First-principles data

r²SCAN gives BO3Rh (space group R-3c, rhombohedral) an electron polaron mass of 2.2 m_e.
r²SCAN predicts that CaO6Pt3 (space group Cmmm, orthorhombic) has an electron polaron mass of 2.7 m_e.
r²SCAN predicts that HfB2O5 (space group P21/c) has an electron polaron mass of 7.0 m_e.
r2SCAN+rVV10 and r2SCAN predicts that rhombohedral CsGeI3 has an electron polaron mass of 0.32 m_e.
r²SCAN predicts that O8Sn3Ti (space group Immm, orthorhombic) has an electron polaron mass of 2.6 m_e.
r²SCAN gives Hf5K4O12 (space group P-3m1, trigonal) an electron polaron mass of 2.6 m_e.
r²SCAN predicts that O4PdSr2 (space group Pbam, orthorhombic) has an electron polaron mass of 4.0 m_e and a hole polaron mass of 3.0 m_e.
r2SCAN+rVV10 and r2SCAN gives AlPS2Se2 (space group P222, orthorhombic) an electron polaron mass of 1.6 m_e and a hole polaron mass of 1.9 m_e.
r2SCAN+rVV10 and r2SCAN predicts that LaPS4 (space group I41/acd, tetragonal) has an electron polaron mass of 5.5 m_e.
r²SCAN predicts that LiO8Ta3 (space group P21/c, monoclinic) has an electron polaron mass of 8.2 m_e.
r²SCAN predicts that AgSe2Tm (space group P212121, orthorhombic) has an electron polaron mass of 1.3 m_e.
r²SCAN predicts that Au2CaF8 (space group P4/mcc, tetragonal) has an electron polaron mass of 9.1 m_e.
r²SCAN predicts that LuAP (AlLuO3) has an electron polaron mass of 1.2 m_e and a hole polaron mass of 13 m_e.
r2SCAN+rVV10 and r2SCAN gives C6H12Cl2GeSe2 (space group Cmc21, orthorhombic) an electron polaron mass of 3.7 m_e.
r²SCAN gives Au2O4Sr (space group I41/a, tetragonal) an electron polaron mass of 4.1 m_e.
r²SCAN gives weberite-type Ho3O7Ta an electron polaron mass of 3.9 m_e.
r²SCAN gives GeN3P (space group P21, monoclinic) an electron polaron mass of 0.66 m_e and a hole polaron mass of 5.2 m_e.
r²SCAN predicts that layered perovskite Nb2O7Sr2 (space group Cmc21, orthorhombic) has an electron polaron mass of 4.0 m_e.
r²SCAN gives Na2O3Se (space group P21/c, monoclinic) an electron polaron mass of 5.8 m_e.
r²SCAN gives MgO6PdPt2 (space group Cmmm, orthorhombic) an electron polaron mass of 2.7 m_e and a hole polaron mass of 1.9 m_e.
r²SCAN gives Bi2O10SeTe2 (space group C2/c, monoclinic) an electron polaron mass of 6.3 m_e.
r²SCAN gives alpha-CdO4U an electron polaron mass of 17 m_e.
r²SCAN gives SrCaTi2O6 (space group Pmc21) an electron polaron mass of 1.9 m_e.
r2SCAN+rVV10 and r2SCAN predicts that Ba2HfMgS5 (space group Cmc21, orthorhombic) has an electron polaron mass of 1.0 m_e.